Computed values

We ran DFT-PBE on a 2D form of hafnium diselenide and found that its electron affinity is 4.94 eV. We ran DFT-PBE on a 2D form of bismuth(III) sulfide (biaxial strain ε∥ = +3.6%) and found that its electron affinity is 5.75 eV. We ran DFT (r2SCAN) on a 2D form of AsSbI6 and found that its electron affinity is 4.01 eV. We ran DFT (r2SCAN) on a 2D form of ordered CoCl1.5Br1.5 (remark: doubtful) and found that its electron affinity is 5.56 eV. When a sheet of SnPtSe4 (-3% biaxial strain in its plane) is calculated with DFT-PBE, the electron affinity is 4.59 eV. When a sheet of BiSbTe3 is calculated with HSEsol (remark: doubtful), the electron affinity is 4.34 eV. We ran LAK on a 2D form of BiSb5Se9 and found that its electron affinity is 4.50 eV. When a sheet of Hf2TiS6 (-1.5% biaxial strain in its plane) is calculated with DFT-PBEsol, the electron affinity is 5.60 eV. When a 2D form of molybdenum diselenide is calculated with HSE06@PBE, the electron affinity is 3.48 eV. We ran RPBE on a 2D form of ordered GeTe0.5Se0.5 (uniaxially strained by +1% along a shortest lattice vector) (remark: doubtful) and found that its electron affinity is 3.44 eV. We ran DFT (LDA) on a 2D form of MgSn2O3 and found that its electron affinity is 2.95 eV. We ran HSEsol on a 2D form of ordered MoS1.5Se0.5 (remark: doubtful) and found that its electron affinity is 4.36 eV. We ran hybrid DFT (HSE06) on a 2D form of ferric chloride and found that its electron affinity is 5.58 eV. When a 2D form of SnSSe (biaxial strain ε∥ = +1.5%) is calculated with HSE06@PBE (remark: doubtful), the electron affinity is 4.99 eV. We ran DFT-PBE on a 2D form of ZrSn3S8 (-1.5% in-plane uniaxial strain perpendicular to the shortest lattice vector) and found that its electron affinity is 5.82 eV. We ran DFT-PBE on a 2D form of germanium selenide (biaxial strain ε∥ = +0.75%) and found that its electron affinity is 3.45 eV. We ran DFT (LDA) on a 2D form of Ge2PBr (biaxial strain ε∥ = +2.4%) and found that its electron affinity is 5.00 eV. We ran DFT (r2SCAN) on a 2D form of ordered W0.5Mo0.5Se2 and found that its electron affinity is 3.86 eV. When a 2D form of tungsten disulfide is calculated with PBE0@PBE, the electron affinity is 3.33 eV. We ran HSEsol on a 2D form of Al6Se5S and found that its electron affinity is 3.79 eV. We ran PBE+D3(BJ) on a 2D form of Al4TeSe2S (biaxial strain ε∥ = +6%) (remark: doubtful) and found that its electron affinity is 4.16 eV. We ran HSEsol on a 2D form of copper(II) fluoride (biaxial strain ε∥ = +1.2%) and found that its electron affinity is 5.20 eV. We ran DFT-PBEsol on a 2D form of ordered W0.5Mo0.5O3 (remark: doubtful) and found that its electron affinity is 7.65 eV. We ran DFT (LDA) on a 2D form of P2Te2Se and found that its electron affinity is 4.06 eV. We ran DFT-PBEsol on a 2D form of ordered PbS0.5Se0.5 (biaxial strain ε∥ = +1.5%) (remark: doubtful) and found that its electron affinity is 3.25 eV. We ran HSE06@PBE on a sheet of SnBrI (on the lattice of PbBrI) (remark: doubtful) and found that its electron affinity is 3.92 eV. We ran PW91 on a 2D form of Mg2SiSe6S (remark: doubtful) and found that its electron affinity is 4.71 eV. When a 2D form of boron antimonide is calculated with DFT-PBE, the electron affinity is 4.16 eV. We ran DFT-PBEsol on a sheet of GaSe (on the lattice of GaTe) and found that its electron affinity is 4.46 eV. We ran HSE06@PBE on a 2D form of PbSnS2 (biaxial strain ε∥ = +1.5%) (remark: doubtful) and found that its electron affinity is 3.20 eV. We ran DFT (r2SCAN) on a 2D form of ordered W0.5Mo0.5S2 (in the WMoSe4 lattice) and found that its electron affinity is 4.91 eV. We ran DFT (r2SCAN) on a 2D form of VReSe2S2 (+0.5% in-plane uniaxial strain perpendicular to the shortest lattice vector) (remark: doubtful) and found that its electron affinity is 4.43 eV.